Calculated properties

At the DFT-PBEsol level, Ga₂BSb₃ (space group P3m1, No. 156) shows a Debye temperature from elastic constants of 290.1 K.
At the DFT-HSE06 level, Y₂SiTe (space group P4/mmm, No. 123) shows a Debye temperature from elastic constants of 301.4 K.